Computed values

Na3In3IrO8 (R-3m) was studied in DFT-r2SCAN, where its nearest neighbours (Ir–O) equals 2.03 Å, its nearest neighbours (In–O) equals 2.19 Å and its nearest neighbours (Na–O) equals 2.42 Å.

Within DFT-r2SCAN, europium titanium vanadium oxide (EuTiV2O8) (C2) is found to have a nearest neighbours (V–O) of 1.66 Å, a nearest neighbours (Ti–O) of 1.93 Å and a nearest neighbours (Eu–O) of 2.46 Å.

silver ruthenium fluoride (AgRuF6) (F-43m) was studied in DFT-r2SCAN, where its nearest neighbours (Ru–F) equals 1.87 Å and its nearest neighbours (Ag–F) equals 2.78 Å.

Within DFT-r2SCAN, the Ag-Au-Bi compound Ag4Au2Bi3 (C2/m) is found to have a nearest neighbours (Ag–Ag) of 2.83 Å, a nearest neighbours (Ag–Au) of 2.86 Å, a nearest neighbours (Au–Bi) of 2.92 Å and a nearest neighbours (Ag–Bi) of 3.04 Å.

Within r2SCAN+U, nickel palladium iridium oxide (NiPdIrO6) (P-31c) is found to have a nearest neighbours (Ir–O) of 1.93 Å, a nearest neighbours (Pd–O) of 1.99 Å and a nearest neighbours (Ni–O) of 2.08 Å.

Within DFT-r2SCAN, thallous formate (Pnna) is found to have a nearest neighbours (H–C) of 1.11 Å, a nearest neighbours (C–O) of 1.26 Å and a nearest neighbours (Tl–O) of 2.59 Å.

the La-Pd-Ga compound LaPdGa3 (I-4m2) was studied in DFT-r2SCAN, where its nearest neighbours (Ga–Ga) equals 2.52 Å, its nearest neighbours (Pd–Ga) equals 2.56 Å and its nearest neighbours (La–Ga) equals 3.29 Å.

C9H17NO2 (P-1) was studied in r2SCAN+rVV10, where its nearest neighbours (H–N) equals 1.03 Å, its nearest neighbours (C–H) equals 1.09 Å and its nearest neighbours (C–O) equals 1.26 Å.

Within DFT-r2SCAN, Ca2AlSi (Amm2) is found to have a nearest neighbours (Al–Si) of 2.54 Å, a nearest neighbours (Ca–Si) of 3.16 Å and a nearest neighbours (Ca–Al) of 3.19 Å.

lithium metaphosphate (P2_1/c) was studied in DFT-r2SCAN, where its nearest neighbours (P–O) equals 1.48 Å and its nearest neighbours (Li–O) equals 1.91 Å.

PS3Ti3 (I4_132) was studied in DFT-r2SCAN, where its nearest neighbours (Ti–P) equals 2.42 Å and its nearest neighbours (Ti–S) equals 2.46 Å.

Within r2SCAN+rVV10, Br6GeHgK2 (R3) is found to have a nearest neighbours (Ge–Br) of 2.73 Å, a nearest neighbours (Hg–Br) of 2.77 Å and a nearest neighbours (K–Br) of 3.26 Å.

Within r2SCAN+rVV10, Mn3CrS8 (R-3m) is found to have a nearest neighbours (Mn–S) of 2.33 Å and a nearest neighbours (Cr–S) of 2.36 Å.

Within DFT-r2SCAN, VCr2Pd9 (P4/mmm) is found to have a nearest neighbours (Pd–Pd) of 2.72 Å, a nearest neighbours (V–Pd) of 2.72 Å and a nearest neighbours (Cr–Pd) of 2.74 Å.

Within r2SCAN+rVV10, strontium cerium silver selenide (SrCeAgSe3) (Cmcm) is found to have a nearest neighbours (Ag–Se) of 2.62 Å, a nearest neighbours (Ce–Se) of 3.00 Å and a nearest neighbours (Sr–Se) of 3.10 Å.

Within DFT-r2SCAN, the In-Ga-Sn compound In4Ga5Sn2 (P2/m) is found to have a nearest neighbours (Ga–Ga) of 2.61 Å, a nearest neighbours (Ga–Sn) of 2.79 Å and a nearest neighbours (In–Ga) of 2.84 Å.

dysprosium selenide (Dy3Se4) (I-43d) was studied in DFT-r2SCAN, where its nearest neighbours (Dy–Se) equals 2.88 Å.

Within r2SCAN+rVV10, mercury zirconium sulfide (HgZrS2) (P2/m) is found to have a nearest neighbours (Zr–S) of 2.55 Å and a nearest neighbours (Hg–Hg) of 3.06 Å.

sodium cerium neptunium nitride (Na2CeNpN4) (P2/m) was studied in DFT-r2SCAN, where its nearest neighbours (Np–N) equals 2.06 Å, its nearest neighbours (Ce–N) equals 2.34 Å and its nearest neighbours (Na–N) equals 2.59 Å.

Within r2SCAN+rVV10, La3BiS6 (Cmc21) is found to have a nearest neighbours (Bi–S) of 2.60 Å and a nearest neighbours (La–S) of 2.83 Å.

Within DFT-r2SCAN, AsC2Nb3 (P6_3/mmc) is found to have a nearest neighbours (Nb–C) of 2.19 Å and a nearest neighbours (Nb–As) of 2.68 Å.

Within DFT-r2SCAN, the Ca-Au-Al compound Ca2AuAl7 (P4mm) is found to have a nearest neighbours (Au–Al) of 2.50 Å, a nearest neighbours (Al–Al) of 2.57 Å, a nearest neighbours (Ca–Al) of 3.23 Å and a nearest neighbours (Ca–Au) of 3.23 Å.

Within r2SCAN+rVV10, potassium silver plutonium sulfide (KAgPuS3) (P2_1/m) is found to have a nearest neighbours (Ag–S) of 2.50 Å, a nearest neighbours (Pu–S) of 2.65 Å and a nearest neighbours (K–S) of 3.24 Å.

strontium manganese germanide (SrMnGe2) (P2_1/m) was studied in DFT-r2SCAN, where its nearest neighbours (Mn–Ge) equals 2.51 Å and its nearest neighbours (Sr–Ge) equals 3.30 Å.